Calculated properties

Compound & Space group & Functional & Result \\
\hline
LaNiRu & Imma, #74 & r2SCAN & electric field gradient (EFG) Vzz at lanthanum nuclei -1.92 ×10²¹ V/m²; asymmetry parameter of the electric field gradient at La 0.76; La quadrupolar coupling magnitude 9.58 MHz; highest NQR transition frequency for La 1.93 MHz; electric field gradient (EFG) Vzz at nickel nuclei -4.20 ×10²¹ V/m²; asymmetry parameter of the electric field gradient at Ni 0.38 \\
KLuZnS3 & Cmcm & r2SCAN & electric field gradient (EFG) Vzz at potassium nuclei 0.46 ×10²¹ V/m²; asymmetry parameter of the electric field gradient at K 0.63; K quadrupolar coupling magnitude 0.675 MHz; highest NQR transition frequency for K 0.359 MHz; electric field gradient (EFG) Vzz at lutetium nuclei 11.8 ×10²¹ V/m²; asymmetry parameter of the electric field gradient at Lu 0.30 \\
La3N2Br & P63/mmc, #194 & r2SCAN & electric field gradient (EFG) Vzz at nitrogen nuclei 0.80 ×10²¹ V/m²; asymmetry parameter of the electric field gradient at N 0.00; N quadrupolar coupling magnitude 0.395 MHz; highest NQR transition frequency for N 0.296 MHz; electric field gradient (EFG) Vzz at bromine nuclei 9.20 ×10²¹ V/m²; asymmetry parameter of the electric field gradient at Br 0.00 \\
ZnSeO3 & C2/m & r2SCAN+rVV10 & electric field gradient (EFG) Vzz at zinc nuclei -1.14 ×10²¹ V/m²; asymmetry parameter of the electric field gradient at Zn 0.45; Zn quadrupolar coupling magnitude 3.35 MHz; highest NQR transition frequency for Zn 0.970 MHz; electric field gradient (EFG) Vzz at selenium nuclei -36.0 ×10²¹ V/m²; asymmetry parameter of the electric field gradient at Se 0.01 \\
GaSb4Te7 & P-3m1 & r2SCAN+rVV10 & electric field gradient (EFG) Vzz at gallium nuclei 0.45 ×10²¹ V/m²; asymmetry parameter of the electric field gradient at Ga 0.00; Ga quadrupolar coupling magnitude 1.84 MHz; highest NQR transition frequency for Ga 0.921 MHz \\
YCuS2 & P-421m, #113 & r2SCAN & electric field gradient (EFG) Vzz at yttrium nuclei 3.34 ×10²¹ V/m²; asymmetry parameter of the electric field gradient at Y 0.99; electric field gradient (EFG) Vzz at copper nuclei 3.71 ×10²¹ V/m²; asymmetry parameter of the electric field gradient at Cu 0.00; Cu quadrupolar coupling magnitude 19.7 MHz; highest NQR transition frequency for Cu 9.87 MHz \\
TlBa3US6 & R-3c, #167 & r2SCAN+rVV10 & electric field gradient (EFG) Vzz at thallium nuclei -15.3 ×10²¹ V/m²; asymmetry parameter of the electric field gradient at Tl 0.00; electric field gradient (EFG) Vzz at barium nuclei -7.91 ×10²¹ V/m²; asymmetry parameter of the electric field gradient at Ba 0.03; Ba quadrupolar coupling magnitude 45.1 MHz; highest NQR transition frequency for Ba 22.6 MHz \\
Rb2KCrI6 & R-3 & r2SCAN+U+rVV10 & electric field gradient (EFG) Vzz at iodine nuclei 38.9 ×10²¹ V/m²; asymmetry parameter of the electric field gradient at I 0.08; I quadrupolar coupling magnitude 648 MHz; highest NQR transition frequency for I 194 MHz \\
Ag2PdSnF8 & P-1, #2 & r2SCAN & electric field gradient (EFG) Vzz at silver nuclei 3.16 ×10²¹ V/m²; asymmetry parameter of the electric field gradient at Ag 0.72; electric field gradient (EFG) Vzz at tin nuclei 13.0 ×10²¹ V/m²; asymmetry parameter of the electric field gradient at Sn 0.38 \\
Sr4Au3In & Pmm2 & r2SCAN & electric field gradient (EFG) Vzz at indium nuclei 9.51 ×10²¹ V/m²; asymmetry parameter of the electric field gradient at In 0.03; In quadrupolar coupling magnitude 178 MHz; highest NQR transition frequency for In 29.6 MHz \\
Pt3GaO8 & R-3m, #166 & r2SCAN+rVV10 & electric field gradient (EFG) Vzz at gallium nuclei 6.79 ×10²¹ V/m²; asymmetry parameter of the electric field gradient at Ga 0.00; Ga quadrupolar coupling magnitude 28.1 MHz; highest NQR transition frequency for Ga 14.0 MHz \\
C2H24Co2N22O8 & P-1, #2 & r2SCAN+rVV10 & electric field gradient (EFG) Vzz at cobalt nuclei -1.56 ×10²¹ V/m²; asymmetry parameter of the electric field gradient at Co 0.39; Co quadrupolar coupling magnitude 15.8 MHz; highest NQR transition frequency for Co 3.34 MHz; electric field gradient (EFG) Vzz at carbon nuclei -0.60 ×10²¹ V/m²; asymmetry parameter of the electric field gradient at C 0.96 \\
La2Ru2Ga2C & C2/m & r2SCAN & electric field gradient (EFG) Vzz at lanthanum nuclei -2.45 ×10²¹ V/m²; asymmetry parameter of the electric field gradient at La 0.31; La quadrupolar coupling magnitude 12.2 MHz; highest NQR transition frequency for La 2.59 MHz; electric field gradient (EFG) Vzz at ruthenium nuclei -0.88 ×10²¹ V/m²; asymmetry parameter of the electric field gradient at Ru 0.25 \\
LaCo2B2N & I4/mmm, #139 & r2SCAN & electric field gradient (EFG) Vzz at nitrogen nuclei 2.06 ×10²¹ V/m²; asymmetry parameter of the electric field gradient at N 0.00; N quadrupolar coupling magnitude 1.02 MHz; highest NQR transition frequency for N 0.763 MHz \\
LaMg2GaSi & I4mm, #107 & r2SCAN & electric field gradient (EFG) Vzz at silicon nuclei 2.46 ×10²¹ V/m²; asymmetry parameter of the electric field gradient at Si 0.00 \\
Cs2CdSiSe4 & Fddd, #70 & r2SCAN+rVV10 & electric field gradient (EFG) Vzz at silicon nuclei 0.14 ×10²¹ V/m²; asymmetry parameter of the electric field gradient at Si 0.95; electric field gradient (EFG) Vzz at selenium nuclei 23.2 ×10²¹ V/m²; asymmetry parameter of the electric field gradient at Se 0.87 \\
Ag2CuF4 & Cmmm, #65 & r2SCAN+U & electric field gradient (EFG) Vzz at silver nuclei -7.01 ×10²¹ V/m²; asymmetry parameter of the electric field gradient at Ag 0.55; electric field gradient (EFG) Vzz at copper nuclei 26.9 ×10²¹ V/m²; asymmetry parameter of the electric field gradient at Cu 0.12; Cu quadrupolar coupling magnitude 143 MHz; highest NQR transition frequency for Cu 71.6 MHz \\
RePOCl8 & Pnma & r2SCAN+rVV10 & electric field gradient (EFG) Vzz at oxygen nuclei 10.6 ×10²¹ V/m²; asymmetry parameter of the electric field gradient at O 0.25; O quadrupolar coupling magnitude 6.57 MHz; highest NQR transition frequency for O 1.95 MHz \\
Ba2Pt3NbO12 & C2, #5 & r2SCAN & electric field gradient (EFG) Vzz at barium nuclei -4.98 ×10²¹ V/m²; asymmetry parameter of the electric field gradient at Ba 0.50; Ba quadrupolar coupling magnitude 28.4 MHz; highest NQR transition frequency for Ba 14.8 MHz; electric field gradient (EFG) Vzz at niobium nuclei 3.88 ×10²¹ V/m²; asymmetry parameter of the electric field gradient at Nb 0.74 \\
PaSe2BrCl & P-1, #2 & r2SCAN+rVV10 & electric field gradient (EFG) Vzz at bromine nuclei -11.3 ×10²¹ V/m²; asymmetry parameter of the electric field gradient at Br 0.47; Br quadrupolar coupling magnitude 84.1 MHz; highest NQR transition frequency for Br 43.6 MHz; electric field gradient (EFG) Vzz at chlorine nuclei -4.43 ×10²¹ V/m²; asymmetry parameter of the electric field gradient at Cl 0.97 \\
BaFeBP2O9 & P-1, #2 & r2SCAN+U & electric field gradient (EFG) Vzz at barium nuclei 7.32 ×10²¹ V/m²; asymmetry parameter of the electric field gradient at Ba 0.77; Ba quadrupolar coupling magnitude 41.8 MHz; highest NQR transition frequency for Ba 22.9 MHz; electric field gradient (EFG) Vzz at iron nuclei -12.0 ×10²¹ V/m²; asymmetry parameter of the electric field gradient at Fe 0.12 \\
TlMn3(CO3)4 & R32 & r2SCAN+U & electric field gradient (EFG) Vzz at thallium nuclei -6.96 ×10²¹ V/m²; asymmetry parameter of the electric field gradient at Tl 0.00; electric field gradient (EFG) Vzz at manganese nuclei -0.69 ×10²¹ V/m²; asymmetry parameter of the electric field gradient at Mn 0.49; Mn quadrupolar coupling magnitude 5.51 MHz; highest NQR transition frequency for Mn 1.58 MHz \\
CaY2Si2S8 & Cc, #9 & r2SCAN & electric field gradient (EFG) Vzz at calcium nuclei -2.05 ×10²¹ V/m²; asymmetry parameter of the electric field gradient at Ca 0.33; Ca quadrupolar coupling magnitude 2.02 MHz; highest NQR transition frequency for Ca 0.428 MHz \\
Sr4HgF10 & I4/m, #87 & r2SCAN & electric field gradient (EFG) Vzz at strontium nuclei 0.62 ×10²¹ V/m²; asymmetry parameter of the electric field gradient at Sr 0.82; Sr quadrupolar coupling magnitude 4.61 MHz; highest NQR transition frequency for Sr 0.725 MHz \\